With MACE-MPA-0 (machine-learned potential), we obtain for the (010) surface of SrCaSn (Pnma) (10.3 Å film) a surface energy of 0.60 J/m².
Calculations on a nanosheet of As$_{2}$Se$_{3}$ (No. 12) (3 layers) with PBE+D3(BJ) yield a mean distance to the nearest neighbour of 2.536 Å, a height between the outermost atoms of 19.02 Å and a mean spacing of the layers of 6.612 Å.